Relaxed structures from a DFT study of Re on Al's site in GaAl3P4 (P-43m)

They can include metastable forms and reference structures, such as a clean host or a free molecule. Learned potentials proposed many of the starting structures, and made any amorphous part.

A periodic cell (Al17Ga6P24Re, charge +4), relaxed in DD-RSH-CAM:
48
Lattice="-5.4726 -5.4726 5.4726 -5.4726 5.4726 5.4726 -5.4726 0 -10.9453" pbc="T T T"
P -6.748 1.458 -6.91
Al -8.161 -2.647 -5.529
Ga -10.863 0.067 -5.549
Ga -5.339 -0.073 -5.39
Al -8.255 2.826 -5.42
P -6.834 -1.376 -4.099
P -9.559 1.369 -4.104
P -9.682 -4.009 -4.029
P -12.249 -1.415 -4.036
Al -8.149 0.042 -2.792
Re -10.948 -2.71 -2.731
Al -2.734 -0.018 -2.737
Al -10.944 2.735 -2.739
Al -5.483 2.732 -2.695
P -6.821 -4.086 -1.386
P -9.647 -1.408 -1.424
P -4.087 -1.375 -1.377
P -6.845 1.35 -1.354
P -12.332 1.376 -1.371
P -9.569 4.072 -1.378
Al -8.148 -2.798 0.036
Ga -5.465 -0.027 -0.015
Al -8.188 2.718 0.013
Ga -11.027 0.066 0.073
P -9.573 -4.064 1.391
P -12.324 -1.364 1.4
P -6.844 -1.366 1.356
P -9.54 1.349 1.367
P -4.124 1.382 1.389
P -6.856 4.099 1.374
Al -2.774 -0.035 2.645
Al -5.465 -2.739 2.694
Al -8.212 -0.04 2.736
Al -10.901 2.725 2.729
Al -5.52 2.722 2.741
Al -13.644 -0.031 2.83
P -6.847 -4.061 4.082
P -9.577 -1.369 4.115
P -4.099 -1.368 4.079
P -6.881 1.347 4.107
P -4.121 4.095 4.098
Al -8.276 -2.799 5.435
Ga -5.608 5.398 5.384
Ga -10.956 -0.024 5.48
Al -8.232 2.717 5.461
P -9.577 1.351 6.827
P -6.849 4.072 6.849
Al -8.275 0.045 8.266

A periodic cell (Al17Ga6P24Re, charge -4), relaxed in DD-RSH-CAM with forces of up to 0.10 eV/Å left:
48
Lattice="-5.4726 -5.4726 5.4726 -5.4726 5.4726 5.4726 -5.4726 0 -10.9453" pbc="T T T"
P -6.828 -1.332 -9.57
Al -8.171 0.072 -8.19
P -9.514 -1.373 -6.851
P -6.837 1.471 -6.858
Ga -10.883 -5.411 -5.459
Al -8.169 -2.773 -5.48
Ga -5.52 0.063 -5.5
Al -8.226 2.696 -5.485
P -9.565 -3.987 -4.104
P -12.281 -1.487 -4.094
P -6.838 -1.382 -4.099
P -9.586 1.33 -4.103
Al -13.616 -0.068 -2.775
Re -10.943 -2.764 -2.741
Al -5.465 -2.723 -2.741
Al -8.257 -0.065 -2.723
Al -2.731 0.025 -2.745
Al -10.936 2.71 -2.746
P -6.828 -4.084 -1.372
P -9.582 -1.49 -1.407
P -4.101 -1.339 -1.37
P -12.287 1.329 -1.394
P -6.872 1.395 -1.402
P -9.577 4.142 -1.39
Al -8.205 -2.711 -0.007
Ga -10.898 -0.076 -0.042
Ga -5.495 0.037 -0.006
Al -8.223 2.773 -0.024
P -9.571 -4.08 1.37
P -12.359 -1.364 1.355
P -6.83 -1.344 1.403
P -9.57 1.399 1.358
P -4.1 1.391 1.354
P -6.834 4.133 1.354
Al -10.97 -2.704 2.706
Al -5.44 -2.707 2.746
Al -13.708 0.077 2.698
Al -8.197 0.057 2.735
Al -5.463 2.76 2.725
P -6.834 -4.083 4.085
P -9.58 -1.347 4.058
P -6.822 1.406 4.099
Al -8.195 -2.707 5.458
Ga -5.494 -0.083 5.486
Ga -10.912 0.035 5.46
Al -8.179 2.778 5.474
P -9.531 1.395 6.852
P -9.559 -1.376 9.56

A periodic cell (Al17Ga6P24Re, charge -3, net moment 1 μB), relaxed in DD-RSH-CAM with forces of up to 0.11 eV/Å left:
48
Lattice="-5.4726 -5.4726 5.4726 -5.4726 5.4726 5.4726 -5.4726 0 -10.9453" pbc="T T T"
P -6.833 -1.349 -9.559
Al -8.195 0.031 -8.178
P -9.542 -1.392 -6.837
P -6.867 1.423 -6.833
Al -8.174 -2.766 -5.474
Ga -5.505 0.029 -5.499
Al -8.224 2.712 -5.478
Ga -10.887 -5.434 -5.444
Ga -10.967 -0.08 -5.436
P -9.547 -4.013 -4.096
P -12.261 -1.488 -4.059
P -6.831 -1.388 -4.096
P -9.576 1.336 -4.095
Al -13.617 -0.072 -2.764
Re -10.957 -2.825 -2.721
Al -8.247 -0.067 -2.723
Al -2.725 0.015 -2.74
Al -10.935 2.705 -2.741
P -9.592 -1.494 -1.438
P -4.093 -1.36 -1.366
P -12.29 1.334 -1.389
P -6.856 1.381 -1.402
P -9.568 4.118 -1.388
Ga -10.895 -0.088 -0.057
Al -8.211 -2.722 -0.022
Ga -5.486 0.024 -0.003
Al -8.216 2.747 -0.019
P -9.563 -4.101 1.366
P -12.333 -1.382 1.359
P -6.835 -1.37 1.386
P -9.577 1.377 1.358
P -4.099 1.374 1.365
P -6.834 4.114 1.354
Al -10.945 -2.724 2.716
Al -5.451 -2.735 2.744
Al -13.692 0.039 2.697
Al -8.193 0.041 2.728
Al -10.934 2.734 2.736
Al -5.468 2.742 2.729
P -6.836 -4.098 4.102
P -9.558 -1.362 4.075
P -12.298 1.369 4.101
P -6.821 1.384 4.101
P -4.098 4.094 4.091
Al -8.187 -2.715 5.485
Ga -10.912 0.022 5.464
Al -8.178 2.754 5.479
P -9.532 1.376 6.856

A periodic cell (Al17Ga6P24Re, charge +3, net moment 1 μB), relaxed in DD-RSH-CAM:
48
Lattice="-5.4726 -5.4726 5.4726 -5.4726 5.4726 5.4726 -5.4726 0 -10.9453" pbc="T T T"
P -6.748 1.396 -6.892
Al -8.17 -2.675 -5.508
Ga -5.368 -0.044 -5.433
Al -8.241 2.8 -5.447
P -9.679 -4.071 -4.053
P -12.236 -1.397 -4.06
P -6.82 -1.381 -4.113
P -9.557 1.361 -4.111
Al -8.153 0.019 -2.797
Re -10.949 -2.728 -2.736
Al -2.735 -0.013 -2.741
Al -10.942 2.734 -2.743
Al -5.477 2.728 -2.708
P -9.65 -1.399 -1.418
P -4.092 -1.374 -1.378
P -6.852 1.349 -1.368
P -12.329 1.367 -1.37
P -9.561 4.073 -1.383
Ga -0.103 -0.04 -0.053
Al -8.161 -2.8 0.021
Ga -5.47 -0.021 -0.016
Al -8.189 2.721 0.009
Ga -11.004 0.041 0.052
P -9.569 -4.078 1.386
P -12.323 -1.371 1.389
P -6.848 -1.373 1.351
P -9.55 1.35 1.362
P -4.131 1.376 1.378
P -6.849 4.1 1.369
Al -5.466 -2.744 2.699
Al -8.207 -0.029 2.732
Al -2.769 -0.022 2.656
Al -10.904 2.728 2.727
Al -5.511 2.727 2.737
Al -13.645 -0.018 2.808
P -6.849 -4.076 4.077
P -9.567 -1.373 4.112
P -4.092 -1.376 4.08
P -6.863 1.349 4.104
P -12.284 1.378 4.087
P -4.126 4.095 4.105
Al -8.257 -2.8 5.443
Ga -5.408 0.04 5.409
Ga -10.946 -0.021 5.476
Al -8.226 2.72 5.456
P -9.564 1.35 6.832
P -6.851 4.074 6.846
Al -8.262 0.02 8.261

A periodic cell (Al17Ga6P24Re, charge -2), relaxed in DD-RSH-CAM:
48
Lattice="-5.4726 -5.4726 5.4726 -5.4726 5.4726 5.4726 -5.4726 0 -10.9453" pbc="T T T"
P -6.852 -1.355 -9.559
Al -8.23 0.008 -8.178
P -6.889 1.421 -6.873
P -9.567 -1.398 -6.82
Al -8.171 -2.754 -5.464
Ga -5.494 0.025 -5.526
Al -8.235 2.72 -5.498
Ga -10.908 -5.443 -5.435
Ga -10.965 -0.074 -5.401
P -9.524 -4.042 -4.081
P -6.807 -1.377 -4.11
P -9.565 1.353 -4.09
P -12.291 -1.472 -4.003
Al -13.662 -0.04 -2.751
Re -10.945 -2.832 -2.738
Al -8.208 -0.044 -2.74
Al -2.73 0.009 -2.746
Al -10.941 2.716 -2.748
P -9.581 -1.474 -1.49
P -4.091 -1.368 -1.369
P -12.307 1.355 -1.397
P -6.849 1.387 -1.401
P -9.557 4.113 -1.403
Al -8.199 -2.726 -0.055
Ga -10.906 -0.076 -0.09
Ga -5.491 0.01 -0.012
Al -8.215 2.744 -0.02
P -9.552 -4.102 1.339
P -12.311 -1.394 1.331
P -9.577 1.355 1.339
P -6.849 -1.378 1.371
P -4.121 1.361 1.372
P -6.837 4.107 1.355
Al -10.932 -2.736 2.705
Al -13.652 0.007 2.69
Al -8.2 0.023 2.727
Al -10.918 2.73 2.719
Al -5.483 2.73 2.738
Al -5.475 -2.741 2.75
P -6.856 -4.103 4.117
P -9.552 -1.378 4.084
P -12.285 1.36 4.084
P -6.823 1.352 4.115
P -4.123 4.099 4.092
Al -8.203 -2.725 5.512
Ga -10.913 0.009 5.463
Al -8.184 2.74 5.476
P -9.556 1.385 6.854

A periodic cell (Al17Ga6P24Re, charge -1, atomic moments summing to 0.5 μB), relaxed in r2SCAN:
48
Lattice="-5.4726 -5.4726 5.4726 -5.4726 5.4726 5.4726 -5.4726 0 -10.9453" pbc="T T T"
P -6.849 -1.352 -9.561
P -6.883 1.411 -6.852
P -9.588 -1.377 -6.825
Al -8.179 -2.733 -5.481
Ga -5.485 0.024 -5.5
Al -8.24 2.738 -5.466
Ga -10.934 -5.445 -5.447
Ga -10.97 -0.033 -5.434
P -9.537 -4.059 -4.092
P -6.823 -1.363 -4.107
P -9.586 1.361 -4.092
P -12.292 -1.426 -4.018
Re -10.948 -2.807 -2.737
Al -13.683 -0.012 -2.729
Al -8.209 -0.012 -2.743
Al -2.738 0.021 -2.737
Al -10.947 2.732 -2.738
P -9.603 -1.429 -1.455
P -4.099 -1.359 -1.368
P -12.305 1.362 -1.381
P -6.846 1.383 -1.38
P -9.572 4.118 -1.385
Al -8.212 -2.729 -0.036
Ga -10.92 -0.034 -0.041
Ga -5.486 0.005 -0.005
Al -8.216 2.751 -0.012
P -9.567 -4.091 1.354
P -12.305 -1.375 1.353
P -6.857 -1.365 1.365
P -9.574 1.371 1.357
P -4.125 1.367 1.374
P -6.846 4.115 1.367
Al -10.936 -2.729 2.729
Al -5.487 -2.729 2.742
Al -13.658 0.006 2.717
Al -8.21 0.015 2.736
Al -10.934 2.74 2.73
Al -5.487 2.74 2.743
Al -2.762 0.005 2.757
P -6.856 -4.09 4.118
P -9.563 -1.366 4.107
P -12.295 1.367 4.1
P -6.845 1.369 4.117
P -4.126 4.109 4.108
Al -8.208 -2.729 5.51
Ga -10.933 0.006 5.475
Al -8.204 2.75 5.486
P -9.575 1.384 6.853
